adsorbate-free Pt(111), reaction Et* → CH2=CH2* + H* (ligand's decomposition on a metal; following C2H6 → Et* + H), slab model with a 1.07 nm² lateral cell; RPBE//r2SCAN+rVV10 (remark: not checked against measurements; its electronic state is in doubt); reaction energy ΔE: -0.02 eV
GaN(10-10) terminated by Ga–NH2 and N–H groups (one per surface Ga and N, respectively), reaction N-Ga(NMe2)2* + NH3 → N-Ga(NH2)(NMe2)* + HNMe2 (co-reactant's ligand exchange; following N-H* + Ga(NMe2)3 → N-Ga(NMe2)2* + HNMe2; the grafted Ga is bonded to one NH and one NH2 of the surface), simulation box cross-sectional area: 0.99 nm2; transition-state theory on RPBE//r2SCAN+rVV10 (remark: r2SCAN+rVV10 missed its lab check on barriers; a higher saddle may lie on the way); common logarithm of the reaction rate in s⁻¹ per open site under 1 Torr of reactant gas at 100 °C: -3.2; common logarithm of the reaction rate in s⁻¹ per open site under 1 Torr of reactant gas at 200 °C: -2.1; common logarithm of the reaction rate in s⁻¹ per open site under 1 Torr of reactant gas at 300 °C: -1.3; common logarithm of the reaction rate in s⁻¹ per open site under 1 Torr of reactant gas at 400 °C: -0.8
Ga dangling bond with two Sb and one O back-bond near the Al2O3/Ga-terminated GaSb(001) interface, 0.2 Å into the GaSb from interface 1, the upper cation-terminated (001) face of GaSb against Al2O3, total charge +1, reaction: Ga-H + H on an anion → bare Ga + H2; r2SCAN (remark: one path at one site in one model; the reactants have a lower arrangement; not checked against measurements); initial state (IS) energy with the zero set at the noninteracting neutral dangling bond, gas-phase H2 and GaSb valence-band-edge hole: 0.07 eV
Si2CN4 in Aea2, #41, substitutional niobium on the silicon site (Nb_Si); r2SCAN; Bader charge of the Nb atom in charge state +1: 2.53 e; Bader charge of the Nb atom in charge state 0: 2.21 e; Bader charge of the Nb atom in charge state -1: 1.86 e; Bader charge of the Nb atom in charge state -2: 1.98 e
monoclinic ZrO2 in P21/c, Au on Zr's site, charge +1, atom: O with 3 Zr at 2.07 to 2.14 Å, 2.9 Å from the defect; r2SCAN ΔSCF (remark: such values missed their lab check); O 1s core-level shift relative to the same site in the perfect crystal: -0.48 eV; O 1s XPS chemical shift vs. the mean of all oxygen sites in the defect-free crystal: -0.25 eV; initial-state contribution to the O 1s core-level shift relative to the same site in the perfect crystal: -0.46 eV; core-hole screening component of the oxygen 1s XPS chemical shift vs. the same crystallographic site in the defect-free crystal: -0.02 eV
single Ru atom adsorbed on a pseudomorphic Co bilayer on Rh(111); PBEsol (remark: not checked against measurements; a lower route may have been missed; it's partly embedded in the top layer; functionals disagree on its spin; the added element's arrangement is assumed); Ed (hopping, easiest direction): 0.564 eV
amorphous indium-gallium oxide (1:1 In:Ga), O atom (of a hydroxyl; neighbours In at 2.16 Å (which has 6 O), In at 2.19 Å (6 O), In at 2.40 Å (4 O); H at 0.970 Å; 0.97 Å from the defect) at interstitial H (charge -1; as a hydroxyl; nearest metals In at 2.5 Å, In at 2.5 Å, In at 2.6 Å, In at 2.8 Å and Ga at 3.0 Å); HSE06 ΔSCF on r2SCAN geometries (remark: a learned potential made the glass; metals trap two of the electrons, and in HSE06 such forms are almost never as stable as charge +1; includes a lasting rearrangement of the glass; without the cell's charged background, about 0.2 eV higher per unit of positive charge); O 1s XPS binding energy shift vs. the mean over O atoms in the defect-free film: 1.72 eV
zinc-blende GaAs in F-43m, #216, silicon–silicon defect pair (Si_As–Si_As), charge 0, atom: As with 4 Ga at 2.43 to 2.47 Å, 4.0 Å from the defect; r2SCAN (remark: the ground state's spin is unsure); As Bader charge q (ground state): -0.66 e; shift in the QTAIM atomic charge of As from its value in the defect-free crystal: 0.01 e
amorphous InGaZnO4, O atom (bonded to 1 In, 2 Ga and 1 Zn; 2.65 Å from the defect) at an O vacancy with one H 2.3 Å away (charge -1; as H on metal; the missing O was bonded to 3 In and 1 Ga; the metals nearest to the vacant site are In at 1.9 Å, In at 1.9 Å, Ga at 2.1 Å, In at 2.6 Å and Ga at 3.6 Å); r2SCAN (remark: such values missed their lab check; a learned potential made the glass; it may ionize in a larger cell; metals trap two of the electrons, and in HSE06 such forms are almost never as stable as charge +1); ¹⁷O quadrupole coupling C_Q (eQV_zz/h): 3.55 MHz; quadrupolar asymmetry parameter ηQ: 0.20
Al_Ta defect at a depth of 0.6 Å in N-terminated ε-TaN(10-11); rev-vdW-DF2; height of the aluminum atom over the uppermost atoms of the pristine surface: -0.73 Å; Al off-centering distance: 0.19 Å; d_min(Al–N): 1.90 Å; d_min(Al–Ta): 2.69 Å; Bader effective charge of Al: 2.22 e; maximal displacement magnitude among host atoms: 0.18 Å
formation of CoCl* and Cl* from CoCl2* on the Co/Si-terminated CoSi(100) slab with H preadsorbed at an areal density of 15.4 nm⁻², slab area 1.17 × 10⁻¹⁴ cm² per cell; harmonic transition-state theory on optB88-vdW//rev-vdW-DF2 (remark: the same calculation in rev-vdW-DF2 missed its lab check on clean surfaces' barriers; the barrier may be too high, as the path starts above the reactants' lowest state); log10(kf/s⁻¹) at 200 °C: 3.7; log10(kf/s⁻¹) at 300 °C: 5.3; log10(kf/s⁻¹) at 400 °C: 6.5; common logarithm of the reaction probability per surface collision from the gas phase at 300 °C, layer blocking not included: 0.0
β-Si3N4(0001) with respective NH2 and NH surface densities of 6.0 and 6.0 nm⁻², reaction N-SiH2(NH2)* + NH3 → N-SiH(NH2)2* + H2 (co-reactant's ligand exchange; following N-H* + SiH2(NEt2)2 → N-SiH2(NEt2)* + HNEt2 and then N-SiH2(NEt2)* + NH3 → N-SiH2(NH2)* + HNEt2; the grafted Si is bonded to one NH of the surface), simulation box cross-sectional area: 1.50 nm2; transition-state theory on HSE06-D3(BJ)//r2SCAN+rVV10 with a ωB97M-V cluster correction (remark: r2SCAN+rVV10 missed its lab check on barriers); base-10 logarithm of the forward reaction rate constant (s⁻¹) from the adsorbed complex at 300 °C: -2.5; base-10 logarithm of the forward reaction rate constant (s⁻¹) from the adsorbed complex at 400 °C: -0.5
hydroxylated m-HfO2(-111) surface (OH coverage: 2.3 nm⁻² terminal, 2.3 nm⁻² bridging), band of the skeletal bend at Mo bonded to three Cl and three O (mixed with the skeletal bend at Hf bonded to Cl and six O; one mode per cell) at the reacting site after the step O-H* + MoOCl4 → O-MoOCl3* + HCl, computational cell 1.3 nm² in area; rev-vdW-DF2 (remark: such values missed their lab check in r2SCAN+rVV10; other bonds also changed, which the equation doesn't show; the product may have lower forms); harmonic frequency: 359 1/cm
H_i defect in amorphous In-Hf-Zn oxide, cation ratio In:Hf:Zn = 3:1:2, per-site values, averaged; HISS (remark: a learned potential made the glass; not checked against measurements; some of its traps are shallow in r2SCAN, and may ionise in a larger cell); reaction energy ΔE for converting the hydride to OH beside two trapped electrons in the -1 charge state: -0.20 eV
Zn2SnO4 (P4122) with 3.12% of the Zn atoms replaced by Ga (7.7×10²⁰ cm⁻³), ordered array of neutral impurities, 6 nearest-neighbor O, pure host's r2SCAN lattice, local symmetry 2, spin-orbit coupling neglected; r2SCAN (remark: not checked against measurements; another form is close in energy, and other methods may prefer it); VBM shift upon doping, with host-core alignment: -0.022 eV; spectral weight PKm(k) of the valence band edge state: 92 %; Ga character at the top of the valence band: 0.0 %; EC(doped) − EC(undoped) with the host cores aligned: -0.071 eV; unfolded spectral weight of the conduction band minimum: 99 %; Ga character of the CBM: 1.4 %
a shorted capacitor of tetragonal (P4mm) KNbO3 (001) between Au(001) electrodes, 16 cation planes thick, ending in NbO2 below and KO above, fcc Au strained to fit the film, abrupt single-domain model, polarized toward the top interface, planes counted from the interface that the polarization points away from; r2SCAN+rVV10 (remark: not checked against measurements); out-of-plane component of the cation–anion relative polar displacement for cation layer 7: 0.19 Å; out-of-plane component of the cation–anion relative polar displacement for cation layer 8: 0.15 Å; out-of-plane component of the cation–anion relative polar displacement for cation layer 9: 0.19 Å; out-of-plane component of the cation–anion relative polar displacement for cation layer 10: 0.15 Å; out-of-plane component of the cation–anion relative polar displacement for cation layer 11: 0.19 Å; out-of-plane component of the cation–anion relative polar displacement for cation layer 12: 0.15 Å
c-In2O3, substitutional mercury on the indium site (Hg_In), In sublattice position coordinated by 6 O atoms, mean separation 2.19 Å, total spin magnetization 0 μB (charge state +1), 1 μB (charge state 0); HISS (remark: this method missed its lab check); ε(+/0) − Ev: 1.24 eV; Ec − ε(+/0): 2.31 eV
InAl3As4 in P-43m, #215, substitutional lanthanum on the aluminum site (La_Al), alloy with ordered site occupancies, growth conditions best suited to forming the defect, μ_La − μ_La(elemental) = -3.61 eV, μ_Al − μ_Al(elemental) = -1.22 eV; r2SCAN with HSE06 band edges (remark: not converged with the cell's size; not checked against measurements); defect formation energy at the valence band maximum (q = +2): 2.91 eV; defect formation energy at the valence band maximum (q = +1): 2.22 eV; defect formation energy at the valence band maximum (q = 0): 2.34 eV; defect formation energy E^f for a mid-gap Fermi level: 2.34 eV
cubic Y2O3, zirconium–zirconium defect pair (Zr_Y–Zr_Y), charge -1, spin 1/2, on the Y site with 6 O at a mean 2.28 Å and the Y site with 6 O at a mean 2.28 Å, about C1 symmetry, nucleus: Zr with 6 O at 2.10 to 2.81 Å, part of the defect, 3.49 Å from the atom with the most spin; PBEsol on HSE06 geometries (remark: hardly checked against measurements for such a metal; the orbital term is left out, and may be large; the isotropic part lacks core polarization); Zr-91 spin-dipolar hyperfine constant A_dip (A∥ = A_iso + 2A_dip): 0.39 MHz
gaseous V(C5H5)2, derived from the crystal (space group P21/c, 2 formula units per primitive cell); rev-vdW-DF2; lowest harmonic frequency: 14 1/cm
polar o-ZrO2 with 6.25% of the cations replaced by Ga and 1.56% of the O sites left vacant as compensation, biaxially strained (-2%) (001) film, single Zr30Ga2O63 SQS, coherent polarization reversal by exchange of the polar and nonpolar spacer layers; HSE06 on r2SCAN+rVV10 geometries (remark: not checked against measurements; probably an upper bound); ferroelectric switching barrier: 33.3 meV per formula unit
A-type La2O3, aluminum–nitrogen defect pair (Al_La–N_O), charge 0, spin 1/2, on the O site with 6 La at a mean 2.73 Å, about Cs symmetry, nucleus: La with 6 O at 2.36 to 2.85 Å and 1 N at 2.75 Å, 2.75 Å from the atom with the most spin, mean of 2 alike; HSE06 (remark: this charge is never the stable one; the isotropic part lacks core polarization); smallest-magnitude principal value of the ¹³⁹La hyperfine tensor: -13.2 MHz; intermediate-magnitude principal value of the ¹³⁹La hyperfine tensor: -15.9 MHz; eigenvalue of the ¹³⁹La hyperfine interaction tensor with the largest absolute value: -19.2 MHz
α-AlF3(01-12) carrying one AlF3 adspecies, reaction Al* + 3 F* + 2 CH3CN(g) → AlF3(CH3CN)2(g) at the added Al atom (originally bonded to 5 F), periodic surface cell, 1.92 nm² in area; HSE06-D3(BJ)//r2SCAN+rVV10 (remark: not checked against measurements); overall reaction energy per atom removed: 1.35 eV
amorphous In-Ga-Zn oxide (In:Ga:Zn = 4:2:3), O atom (bonded to 3 In; 3.15 Å from the defect) at an O vacancy (charge 0; the missing O was bonded to 2 In and 1 Zn; nearest metals In at 1.8 Å, Zn at 2.0 Å, In at 2.1 Å, In at 3.5 Å and Ga at 3.5 Å); HSE06 on r2SCAN geometries (remark: such values missed their lab check; a learned potential made the glass; the sign means little, as η is near 1); ¹⁷O quadrupole coupling C_Q (eQV_zz/h): 3.46 MHz